DFT results

At the r2SCAN with spin-orbit coupling level, CaCdIn(OH)S3 (R-3m, No. 166) shows a spin splitting at the top of the valence band with the r2SCAN meta-GGA of 0.000 meV, a r²SCAN linear spin-splitting constant α_VBM of 0.00 eV Å, a Rashba-like share of the spin pattern at the top of the valence band (r2SCAN meta-GGA) of 0.00 %, a r²SCAN spin-splitting energy ΔE at the CBM of 0.000 meV and a CBM k-linear spin-splitting strength (r2SCAN+SOC) of 0.00 eV Å.
According to r2SCAN, Hg4GeS6 (Cc, No. 9) has a r2SCAN-calculated ε_inf of 8.23.
According to r2SCAN, full-Heusler LiIrGa2 has a D_calc of 10.27 g/cm^3, a formation energy ΔEcp relative to the most competing phases of -9 meV/atom, a cohesive energy (E_coh) of 4.13 eV/atom and a total DOS at the Fermi energy of 0.36 per eV per atom.
According to r2SCAN, CaBi7V8O32 (P1, No. 1) has a heat of formation of -2.17 eV/atom.
At the r2SCAN level, Sc3Hf3Pd2Al4 (F-43m, No. 216) shows a largest atomic magnetic moment of 0.33 μ_B, a magnetisation μ0M of 0.20 T, a modulus of the electron spin polarization P(EF) of 50 % and an E(lowest non-FM order) − E(FM) of 14 meV per magnetic atom.
According to r2SCAN, a neutral C vacancy in TaNbC (Pmc21) (C-rich) has an energy of formation of 3.29 eV.
At the r2SCAN+rVV10 level, CuBSe2 (Pna2_1, No. 33) shows a cell volume per atom of 16.8 Å³ per atom.
According to r2SCAN, the (10-4) surface of AcRhSi3 (C2/m) has a vacuum work function of 3.69 eV.